Calculated properties

According to optB86b-vdW, the (100) surface of Pd6Cu2Ge in C2/m (8.0 Å film) (remark: doubtful: it includes the strain energy of another functional's geometry) has a surface energy γ of 1.85 J/m2. According to DFT (LDA), the Co$_{2}$CaP$_{2}$ (100) surface in P4/nmm (t$_{film}$ = 11.5 Å) (remark: doubtful: it includes the strain energy of another functional's geometry) has a surface energy γ of 1.59 J/m2.